DFT results

With PBEsol, we obtain for Au<sub>4</sub>Ca<sub>3</sub>Sr [P3m1, no. 156] a ΔE<sub>f</sub> of -0.54 eV per atom.
With MACE-MPA-0 (machine-learned potential), we obtain for D03 Mn<sub>3</sub>Si a ΔE<sub>f</sub> of -0.33 eV per atom. As measured, Mn3Si (Fm-3m) has a formation enthalpy of -114 kJ/mol (298 K).
With PET-OMat-S (machine-learned potential), we obtain for Al<sub>2</sub>CuAgPd<sub>4</sub> [R-3m, no. 166] a ΔE<sub>f</sub> of -0.57 eV per atom.
Calculations on Bi<sub>6</sub>S<sub>2</sub>Te<sub>7</sub> [C2/m, no. 12] with PBEsol yield a ΔE<sub>f</sub> of -0.23 eV per atom.